With hybrid DFT (HSE06), we obtain for the (11-20) face of O3-sodium titanium disulfide (R-3m) (slab thickness = 10.4 Å) a density of states within about 0.2 eV of the Fermi level of 0.173 states/eV per atom.
With optB88-vdW, we obtain for the (10-11) surface of Sn4SbP2 (R-3m) (3.5 Å film) a density of states within about 0.2 eV of the Fermi level of 0.490 states/eV per atom.
With HISS, we obtain for the (10-11) face of Ru7Ta6 (R-3m) (slab thickness = 13.1 Å) a density of states within about 0.2 eV of the Fermi level of 0.594 states/eV per atom.
Calculations on the (100) face of Ga3Ti2 (P4/m) (slab thickness = 15.5 Å) with DFT (r2SCAN) yield a density of states within about 0.2 eV of the Fermi level of 0.560 states/eV per atom.
With DFT (r2SCAN), we obtain for the (110) surface of CsCl-type CaPd (Pm-3m) (14.7 Å film) a density of states within about 0.2 eV of the Fermi level of 0.358 states/eV per atom.
Calculations on the (101) face of Ir5NbTa4 (P4/mmm) (slab thickness = 11.3 Å) with DFT (r2SCAN) yield a density of states within about 0.2 eV of the Fermi level of 0.702 states/eV per atom.
With hybrid DFT (HSE06), we obtain for the (100) face of Al8Mo3 (C2/m) (slab thickness = 13.5 Å) a density of states within about 0.2 eV of the Fermi level of 0.252 states/eV per atom.
Calculations on the (001) face of NbVO4 (C2/m) (slab thickness = 6.2 Å) with GAM yield a density of states within about 0.2 eV of the Fermi level of 0.512 states/eV per atom, a spin polarisation near the Fermi level of 100 % and a largest spin moment on one atom of 1.924 μB.
Calculations on AlCuAg (P21/m) with optPBE-vdW yield a density of states within about 0.2 eV of the Fermi level of 0.268 states/eV per atom.
With DFT (r2SCAN), we obtain for the (001) surface of Pt3Sn4 (C2/m) (16.2 Å film) a density of states within about 0.2 eV of the Fermi level of 0.416 states/eV per atom.
Calculations on the (001) face of Cu2AgAu2Pd2 (C2/m) (slab thickness = 11.8 Å) with BEEF-vdW yield a density of states within about 0.2 eV of the Fermi level of 0.304 states/eV per atom.
Calculations on an ultrathin sheet of In2Sb2S3Te3 (Pm) (thickness 1 layer) with rev-vdW-DF2 yield a density of states within about 0.2 eV of the Fermi level of 0.301 states/eV per atom.
With optPBE-vdW, we obtain for the (100) surface of HfNb2VC4 (I4/mmm) (11.1 Å film) a density of states within about 0.2 eV of the Fermi level of 0.461 states/eV per atom.
With DFT (PBEsol), we obtain for the (11-20) surface of CoNiCu6 (P3m1) (3.7 Å film) a density of states within about 0.2 eV of the Fermi level of 0.653 states/eV per atom, a spin polarisation near the Fermi level of -49.50 % and a largest spin moment on one atom of 1.904 μB.
Calculations on the (010) surface of YTaN2 (Pnma) (6.4 Å film) with r²SCAN+SOC yield a density of states within about 0.2 eV of the Fermi level of 0.450 states/eV per atom.
Calculations on a thin (101)-oriented layer of Al5Cu2 (thickness ≈ 8 Å, Co substituted for the outermost Cu) with DFT (PBEsol) (remark: doubtful) yield a density of states within about 0.2 eV of the Fermi level of 0.593 states/eV per atom and a largest spin moment on one atom of 0.940 μB.
Calculations on the (100) face of YB (Cmcm) (slab thickness = 8.8 Å) with optB86b-vdW yield a density of states within about 0.2 eV of the Fermi level of 0.698 states/eV per atom.
With HSEsol, we obtain for BiSnIn2Au2 (R3m) a density of states within about 0.2 eV of the Fermi level of 0.285 states/eV per atom.
With vdW-DF3-opt1, we obtain for a (100) film of HfPtPd2 (about 10 Å thick ({110} on the underlying tetragonal axes), with Ag for the outermost Pd) a density of states within about 0.2 eV of the Fermi level of 0.511 states/eV per atom.
With DFT (r2SCAN), we obtain for a thin (100)-oriented layer of Ni2Ca2Ge (around 9 Å in thickness, indices relative to the ordered structure's axes, outermost Ca exchanged for Sr) (remark: doubtful) a density of states within about 0.2 eV of the Fermi level of 0.566 states/eV per atom.
With mTASK, we obtain for GaPtSi (P4/nmm) a density of states within about 0.2 eV of the Fermi level of 0.307 states/eV per atom.
With AM05, we obtain for La6RhCo2 (P-31m) a density of states within about 0.2 eV of the Fermi level of 0.907 states/eV per atom.
Calculations on the (100) face of In4Co2Sc5 (Pbam) (slab thickness = 3.7 Å) with r²SCAN+rVV10 yield a density of states within about 0.2 eV of the Fermi level of 0.777 states/eV per atom, a spin polarisation near the Fermi level of 32.52 % and a largest spin moment on one atom of 0.874 μB.
With r²SCAN+D3(BJ), we obtain for a sheet of VTaCSe2 (P3m1) (2 layers) a density of states within about 0.2 eV of the Fermi level of 0.218 states/eV per atom.